crystal & symmetry & system & method & remark & result \\
\hline
hydroxylated monoclinic ZrO2(-111), with 4.5 bridging OH per nm² & - & N atom (bonded to 2 H and C, and to Zr of the surface; donating an H bond to O) of intact adsorbed (3-aminopropyl)triethoxysilane, coverage 0.75 per nm² & r²SCAN ΔSCF on r²SCAN+rVV10 geometries & its lab check passed, but had no case like this; a bond of the surface opens & N 1s core-level binding energy (CLBE, from the surface's pre-adsorption vacuum level, aligned to one measured peak) 404.03 eV \\
CH2 adsorbed on Mo(110) precovered with 2.3 acac per nm² & - & 1.75 nm² cell, acac: acetylacetonate & rev-vdW-DF2 & this method missed its lab check on clean surfaces; the layer rearranges into a lower form than its reference & formation energy referenced to gas-phase CH4 and H2 0.45 eV \\
Rh & Fm-3m, No. 225 & interstitial O paired with Cl substituting for Rh, supercell of 108 sites, pair distance 4.24 Å, 1 shared host neighbour, O with 4 neighbouring Rh & DFT (r2SCAN) & - & d_min(O-Rh) 1.92 Å \\
reactant adduct in the vapor-phase protolysis step Ga(CH3O)2F + CH3OH → Ga(CH3O)3 + HF & - & singlet & ωB97X-D3(BJ) & - & entropy with respect to the infinitely separated reactants (298 K, 1 bar) -150.9 J/(mol K); Hirshfeld charge of the first reactant fragment -0.27 e \\
OH-functionalized amorphous SiO2 (4.1 groups/nm²) & - & reaction O-H* + O-B(OEt)2* → (O)2B(OEt)* + EtOH (later ligand exchange; following O-H* + B(OEt)3 → O-B(OEt)2* + EtOH; the grafted B is bonded to one O of the surface), 1.45 nm² cell & HSE06-D3(BJ)//r²SCAN+rVV10 with a ωB97M-V cluster correction & not checked against measurements; one patch of a glass that a learned potential made & reaction energy ΔE with the products at infinite separation 1.00 eV; reaction energy to the adsorbed products, before desorption 0.64 eV; ΔE for desorption of the volatile product 0.36 eV \\
bulk ScF3 crystal & Pm-3m & etch reaction ScF3(s) + 2 PEt3(g) → ScF3(PEt3)2(g) & ωB97M-V//r²SCAN+rVV10 & only r2SCAN+rVV10 has a lab check's verdict & ΔE_rxn per atom removed (overall reaction) 1.49 eV \\
monoclinic hafnia & - & complex formed by tungsten substituting for hafnium and a native oxygen interstitial (W_Hf–O_i), charge +1, spin 1/2, about C1 symmetry, nucleus: W with 7 O at 1.87 to 2.29 Å, part of the defect, 3.72 Å from the atom with the most spin & r²SCAN on HSE06 geometries & transition-metal guests' couplings missed their lab check; this charge is never the stable one; the isotropic part lacks core polarization; in a test radical the isotropic part was over 25% off the all-electron value & ¹⁸³W anisotropic HFCC (A∥ − A_iso)/2 -0.12 MHz \\
H3O⁺-assisted cleavage of the Si–N bond of SiH(OH)2-NHSiH3 (a Si3N4 model cluster) by HF in water & - & 3 further explicit waters, etchant at 1 mol/L, its parts already together, associative path & ωB97M-V/SMD//B3LYP-D4 & this method missed its lab check & relative Gibbs energy of the pre-reactive complex (25 °C, separated reactants as zero) 14.8 kJ/mol \\